Computed values

Q: What does DFT-r2SCAN give for a neutral Nb-on-Ta antisite in Ta2NbSb (P42/mmc) (32-atom cell)?
A: The density of states within about 0.4 eV of the Fermi level is 0.531 states/eV per atom.

Task: estimate the r2SCAN+SOC result for Hf₂Nb₂Ta₃TiC₈ (P1, #1).
Answer: density of states within about 0.4 eV of the Fermi level 0.291 states/eV per atom

Q: What does DFT-r2SCAN give for B2 NiMn?
A: The density of states within about 0.4 eV of the Fermi level is 0.496 states/eV per atom, the spin polarisation near the Fermi level is -37.76 % and the largest spin moment on one atom is 3.845 μB.

Q: What does DFT-PBEsol give for In2AlSb3 (Cmc21)?
A: The density of states within about 0.4 eV of the Fermi level is 0.355 states/eV per atom.

Q: What does DFT-PBEsol give for W₂TiVO₈ (Imm2, #44)?
A: The density of states within about 0.4 eV of the Fermi level is 0.510 states/eV per atom, the shear modulus (Hill average) is 108.8 GPa, the Young's modulus (Hill average) is 285.6 GPa, the Poisson's ratio (Hill average) is 0.313, the longitudinal speed of sound in a polycrystal is 7.160 km/s and the transverse speed of sound in a polycrystal is 3.735 km/s.

Q: What does DFT-r2SCAN give for Mg-site Cu (Cu_{Mg}) in ordered BaMg₁.₅Zn₀.₅ (R3̄m, #166) (1 out of 12)?
A: The density of states within about 0.4 eV of the Fermi level is 0.842 states/eV per atom.

Q: What does MS-PBEl give for Pd-site Cu (Cu_{Pd}) in Ti₆PdAu (Pm3̄, #200) (1 out of 4)?
A: The density of states within about 0.4 eV of the Fermi level is 1.148 states/eV per atom.

Q: What does r2SCAN+rVV10 give for Au substituting for Ni in Ba6NiCu (P-31c) (1 in 4)?
A: The density of states within about 0.4 eV of the Fermi level is 0.951 states/eV per atom.

Q: What does DFT-HSE06 give for Nb-site Ta (Ta_{Nb}) in NbPt₆In (P4/mmm, #123) (1 out of 4)?
A: The density of states within about 0.4 eV of the Fermi level is 0.187 states/eV per atom.

Q: What does DFT-PBEsol give for neutral antisite Sn on the Mg sublattice (Sn_{Mg}) in Mg₂YSnN (P4/mmm, #123) (supercell of 30 atoms)?
A: The density of states within about 0.4 eV of the Fermi level is 0.147 states/eV per atom.

Task: estimate the r2SCAN+SOC result for a neutral Ir-on-Zn antisite in SrIrCuZn (R3m) (32-atom cell).
Answer: density of states within about 0.4 eV of the Fermi level 0.471 states/eV per atom

Q: What does optB88-vdW give for Br substituting for Te (site 2 of 2) in Pd13Te3 (Fd-3m) (1 in 6)?
A: The density of states within about 0.4 eV of the Fermi level is 0.643 states/eV per atom.

Q: What does DFT-PBEsol give for Fe-site Bi (Bi_{Fe}) (site 1 of 2) in Fe₃O₄ (Amm2, #38) (1 out of 18) (remark: doubtful: it relaxed to a cell whose proportions differ from the given one's by over 8%)?
A: The density of states within about 0.4 eV of the Fermi level is 0.578 states/eV per atom, the spin polarisation near the Fermi level is -6.98 %, the net spin moment of the cell is 5.168 μB and the largest spin moment on one atom is 3.520 μB.

Q: What does DFT-r2SCAN give for neutral H in an interstitial position (Hᵢ) in TaRh₂Ni (P4/mmm, #123) (supercell of 32 atoms)?
A: The density of states within about 0.4 eV of the Fermi level is 0.599 states/eV per atom.

Task: estimate the DFT-PBEsol result for Sr-site Ba (Ba_{Sr}) in SrCuCrAs₂ (I4̄m2, #119) (1 out of 5).
Answer: density of states within about 0.4 eV of the Fermi level 0.473 states/eV per atom, spin polarisation near the Fermi level 72.89 %, net spin moment of the cell 14.85 μB and largest spin moment on one atom 2.761 μB

Q: What does rSCAN give for AlB2-type ScB2 (P6/mmm)?
A: The density of states within about 0.4 eV of the Fermi level is 0.275 states/eV per atom.